DFT results

With DFT (r2SCAN), we obtain for AlMoO4 [C2/m] a crystallographic density Dx of 5.26 g/cc, an energy above the lowest-energy combination of other phases of 0 meV atom⁻¹ and an E_coh of 6.04 eV per atom. Calculations on BaSiB2O6 [#15] with DFT (r2SCAN) yield a heat of formation of -2.88 eV per atom. Calculations on VCrCuO5 [#15] with r2SCAN+U yield an atomic volume of 11.4 Å³/atom. Calculations on RuSiI [#129] with optB86b-vdW yield a crystallographic density Dx of 5.23 g/cc, an energy above the lowest-energy combination of other phases of 426 meV atom⁻¹ and a density of states at the Fermi energy of 0.91 per eV per atom. With DFT (r2SCAN), we obtain for MnVB4 [#191] a magnetic moment of 0.36 μ_B/atom. With PBE+U, we obtain for VNiLiF7 [#5] a crystallographic density Dx of 3.52 g/cc. With DFT (PBE), we obtain for IrLaCsO6 [#216] a heat of formation of -1.45 eV per atom. With DFT (r2SCAN), we obtain for Al2Os2Ca2B [#139] an atomic volume of 19.5 Å³/atom. Calculations on PaN2 [#164] with DFT (PBEsol) yield a crystallographic density Dx of 10.81 g/cc. Calculations on Rh5Ta4Sb5 [#82] (share: 10) with HSE06 with 10% exact exchange yield a HSE06 bandgap (10% HF exchange) of 1.20 eV. Calculations on Co2SrH7 [#65] with DFT (r2SCAN) yield a crystallographic density Dx of 4.34 g/cc, an energy above the lowest-energy combination of other phases of 174 meV atom⁻¹, an E_coh of 2.84 eV per atom and a density of states at the Fermi energy of 0.12 per eV per atom. With r2SCAN+U, we obtain for NiCoF6 [P-1] a magnetic moment of 0.00 μ_B/atom. With r2SCAN+rVV10, we obtain for CoBr2Cl2 [#164] an atomic volume of 24.8 Å³/atom. With DFT (r2SCAN), we obtain for Re2La5O12 [#65] an atomic volume of 15.3 Å³/atom. Calculations on PbCuO2 [Imma] with hybrid DFT (HSE06) yield a calculated min. direct gap of 2.74 eV and a crystallographic density Dx of 8.78 g/cc. Calculations on PbAu3Rb3Te [#160] with hybrid DFT (HSE06) yield a calculated min. direct gap of 1.07 eV.